Computed values

| Crystal | Space group | System | Theory | Remark | eQV_zz/h at the ⁵³Cr nucleus [MHz] |
|---|---|---|---|---|---|
| wurtzite AlN | P63mc | Cr dopant on an Al site, charge +1, spin 1, about C3v symmetry, nucleus: Cr with 4 N at 1.86 to 1.89 Å, part of the defect and with the most spin | DD-PBE0 on HSE06 geometries | not checked against measurements | -0.33 |